DFT results

1. Se-doped wurtzite Zn₀.₆₇Mg₀.₃₃O (2.08% anion substitution), fully relaxed, single Zn₃₂Mg₁₆O₄₇Se SQS: HSE (remark: not checked against measurements) √(C_33^D/ρ) 6.75 km s⁻¹
2. adsorbed HN(CH₃)₂ on Al-terminated Al₃Ti(110): RPBE//rev-vdW-DF2 (remark: the same calculation in rev-vdW-DF2 missed its lab check) E_ads (negative if bound) -0.51 eV, energy of formation from CH₄(g), NH₃(g) and H₂(g) 1.68 eV
3. hexagonal SrPd₅ in P6/mmm, #191, relaxed using the r2SCAN functional: HSE ρλ along the a axis at constant λ 14.4 ×10⁻¹⁶ Ω m², product of bulk resistivity and electron mean free path for current along c, with constant mean free path 7.89 ×10⁻¹⁶ Ω m², ρλ (constant λ, from direction-averaged σ) 11.3 ×10⁻¹⁶ Ω m²
4. L12 MgAg₃, relaxed using the r2SCAN functional: HSE06 + Boltzmann transport with a constant relaxation time (remark: the same calculation in r2SCAN missed its lab check on Hall coefficients for a constant mean free path) ordinary Hall coefficient for ω_cτ ≪ 1 at 295 K (R_H < 0 for electrons) -0.459 ×10⁻¹⁰ m³/C
5. gaseous GeCl2(PMe3), name: dichloro(trimethylphosphine)germanium: ωB97X-D3(BJ) distance between the central Ge atom and a coordinating Cl atom 2.260 Å, distance between Ge and P 2.430 Å, ∠Cl–Ge–Cl 100 deg, angle Cl-Ge-P 86 deg
6. clean W(110) surface, reaction [C4H10O3P]H* + MoOCl4 → [C4H10O3P]MoOCl3* + HCl at a full inhibitor layer of butylphosphonic acid (bound by BuPO3H2 → PC4H10O3* + ½ H2; 5.4 per nm²), 1.48 nm² supercell, gas pressure 10 Pa: transition-state theory on rev-vdW-DF2//r2SCAN+rVV10 (remark: not checked against measurements; each molecule is taken to wait as the bound ion; from a constrained structure, not a true saddle; its electronic state is in doubt; the adsorbed precursor is ionized, so this holds only at about one per cell; the final products' energy is unknown; with estimated vibrations) log10 of the site-normalised net rate (s⁻¹) at 250 °C, parallel reactions not considered -20.3, log10 of the site-normalised net rate (s⁻¹) at 400 °C, parallel reactions not considered -13.2, log10 of the site-normalised net rate (s⁻¹) at 550 °C, parallel reactions not considered -10.1
7. a-In-Zn-O (cation ratio In:Zn = 5:1), O atom (bonded to 4 In; 3.84 Å from the defect) at an O vacancy (charge 0; the missing O was bonded to 4 In; nearest metals In at 2.1 Å, In at 2.2 Å, In at 2.6 Å, In at 2.7 Å and Zn at 3.3 Å): HSE06 on r2SCAN geometries (remark: such values missed their lab check; a learned potential made the glass; the structure isn't a minimum in HSE06) ¹⁷O NMR quadrupolar coupling parameter C_Q -2.84 MHz
8. a-SiO₂ terminated by OH at an areal density of 4.1 nm⁻², band of the Si-O stretch of O bonded to two Si (mixed with the O-Si stretch of SiH3 bonded to O; one mode per cell) at the reacting site after the step O-H* + SiH3(NiPr2) → O-SiH3* + HNiPr2, supercell cross-section 1.5 nm²: r2SCAN+rVV10 (remark: one small patch, and a learned potential made the glass; the product may have lower forms) average interatomic distance in the bonds that stretch 1.611 Å, Cartesian spring constant between the bonded atoms along the internuclear axis 27.2 eV/Å², relative weight of the specified vibration in the band 43 %
9. copper at the Σ5 [001](210) symmetrical tilt grain boundary in fcc aluminum, number of solute atoms per unit GB area = 1.12 nm⁻²: r²SCAN (remark: this method missed its lab check) most negative segregation energy among the sites, from the most stable site in bulk Al (negative = attractive) -0.57 eV
10. tetragonal SrTiO₃(001) exposing a bare TiO₂ surface plane, etch step *TiF + HF(g) → *TiF-F + H (on 1 O) (HF splitting its H-F bond; once the site has reacted with 1 HF), 1.21 nm^2 surface supercell: transition-state theory on r2SCAN+rVV10 (remark: not checked against measurements; a barrierless path may exist; a higher saddle may lie on the way; a lower path may exist; a surface atom is also pulled from its site) log10 r (r in s⁻¹ per free site) from the gas phase at 1 Torr, 250 °C 1.9, log10 r (r in s⁻¹ per free site) from the gas phase at 1 Torr, 600 °C 2.0, base-10 logarithm of the forward rate constant in s⁻¹ at 25 °C, with the adsorbed state as the initial state -4.8, base-10 logarithm of the forward rate constant in s⁻¹ at 250 °C, with the adsorbed state as the initial state 2.7, base-10 logarithm of the forward rate constant in s⁻¹ at 600 °C, with the adsorbed state as the initial state 6.7
11. polar Pca2₁ Hf₀.₅Zr₀.₅O₂ with cation-site fractions of 6.25% La and 6.25% P, stress-free, one Hf₁₄Zr₁₄La₂P₂O₆₄ SQS, monodomain, 1 = long axis, 3 = polarization direction with fluorite as the nonpolar reference: r²SCAN (remark: not checked against measurements; the polar phase is strongly distorted; a more distorted form of the stress-free polar phase is lower) stiffness coefficient C11 225 GPa, stiffness coefficient C22 295 GPa, stiffness coefficient C33 339 GPa, stiffness coefficient C23 118 GPa, stiffness coefficient C13 76 GPa, stiffness coefficient C12 116 GPa
12. Sb on Mo's site in free-standing monolayer 2H-MoTe2: HSE (remark: such values missed their lab check) (-1/0) charge transition level above the VBM 0.88 eV, (-1/0) charge transition level below the CBM 0.69 eV, absolute (0/-1) transition level (vacuum level = 0) -4.33 eV
13. Ir_2 cluster on the clean GaN(101̄0) surface, adsorption only, no surface reaction: r2SCAN+rVV10 (remark: this method missed its lab check) energy of the heaped or upright form less the flat-lying form 1.99 eV
14. initially clean Ge(100)-p(2×2) with buckled dimers after adsorption of 3.1 Cl atoms per nm², removal of one surface atom as GeCl2(g), 1.28 nm^2 surface supercell: r2SCAN+rVV10 (remark: not checked against measurements; an upper bound) removal energy of the most easily removed site found, with surface species providing any ligands 3.68 eV
15. clean Mo(110) surface, reaction PhSH → S* + C6H5* + H* (in which further bonds part too; PhSH = benzenethiol), 1.12 nm² supercell, gas pressure 10 Pa: transition-state theory on optB88-vdW//r2SCAN+rVV10 (remark: r2SCAN+rVV10 missed its lab check on sticking probabilities; other bonds change too; with estimated vibrations) log10 of the site-normalised net rate (s⁻¹) at 150 °C, parallel reactions not considered 4.4, log10 of the site-normalised net rate (s⁻¹) at 250 °C, parallel reactions not considered 4.3, log10 of the site-normalised net rate (s⁻¹) at 350 °C, parallel reactions not considered 4.3, log10 of the site-normalised net rate (s⁻¹) at 450 °C, parallel reactions not considered 4.3
16. gaseous SnH2Cl⁻, anion of: chlorodihydridotin: ωB97M-V//ωB97X-D3(BJ) 2S+1 (ground state) 1
17. cubic AlP (aluminum monophosphide) in F4̄3m, #216, (111) coherent twin boundary, ortho-twin: r²SCAN (remark: not checked against measurements) fault energy per unit area 9.3 mJ/m², unrelaxed fault energy 9.7 mJ/m²
18. H2O adsorbed on amorphous HfO2 with 6.7 F per nm², coverage 0.84 per nm², intact: RPA@PBEsol//r2SCAN+rVV10 (remark: not checked against measurements; one small patch, and a learned potential made the glass; the surface is metastable, as it has a lower form; a bond of the surface opens) adsorption energy E_ads (negative = exothermic) -1.23 eV
19. freestanding (101)-oriented Hf₀.₅Zr₀.₅O₂ thin film 8 cation layers thick, cut from the ferroelectric orthorhombic Pca2_1 phase, polarization along c, alternating Hf and Zr planes, 2 F⁻ adsorbed on the positive surface and as many O replaced by F on the negative surface per 37 Å² cell: HSE06 on r2SCAN+rVV10 geometries (remark: not checked against measurements; it may have no barrier to the lower form; only metastable) E_vac(P+ face) − E_vac(P− face) -1.21 eV, ionization potential change ΔI compared with the bare slab (bulk valence band top to vacuum level, both faces averaged) 0.03 eV
20. Al(N(CH₃)₂)Cl₂* on Al-terminated RuAl(100): rev-vdW-DF2 shortest Al–Ru bond length between adsorbate and surface 2.53 Å, minimum Al(ads)-Al(surf) bond distance 2.66 Å, shortest N–Al bond length between adsorbate and surface 2.02 Å, shortest Cl–Al bond length between adsorbate and surface 2.48 Å, r(Al–N) within the adsorbate 1.96 Å, r(C–N) within the adsorbate 1.48 Å
21. Ga₂O₃ in the amorphous state, Ga atom (bonded to 4 O; 3.66 Å from the defect) at an O vacancy (charge 0; the missing O was bonded to 3 Ga; nearest metals Ga at 1.4 Å, Ga at 1.6 Å, Ga at 2.1 Å, Ga at 3.0 Å and Ga at 3.4 Å): HSE06 on r2SCAN geometries (remark: such values missed their lab check; a learned potential made the glass) NQCC C_Q for Ga-71 -11.9 MHz
22. dipolar dissociation (DD) channel e⁻ + ZnH(NH₂) → H⁻ + [Zn(NH₂)]⁺ + e⁻ (gas phase): r2SCAN-D4//ωB97X-D3(BJ) (remark: not checked against measurements) thermochemical threshold E_th(0 K) 10.87 eV
23. first transition state of Al-O bond breaking in the wet etching of Al₂O₃ by aqueous HF₂⁻ (cluster model Al(OH)F(H₂O)-OAl(OH)₂(H₂O)), 3 further explicit waters, etchant at 1 mol/L, a path on which the metal first binds the new group; at this point: Al-F forms and H transfer: ωB97M-V/SMD//B3LYP-D4 Wiberg index of the scissile Al–O bond to the leaving group 0.41, IAO net charge q(Al) of the central atom 1.50 e, IAO charge on the leaving O -0.90 e, Al-F WBO (bond being formed) 0.12
24. the gas-phase reaction NHCHCHNH → NHCHCN + H2: PBE0-D3(BJ) (remark: the same calculation in ωB97M-V missed its lab check on main-group barriers) enthalpy of activation at 298 K for a single step 391.0 kJ/mol, single-step activation entropy at 298 K and 1 bar 10 J/(mol K)